DFT results

gaseous Au(NH3), name: amminegold by ωB97M-V//ωB97X-D3(BJ) → gold 6s content of the orbital containing the added electron in the fragmented negative ion 98 %, RMS radius of the excess-electron orbital in the fragmented anion 2.0 Å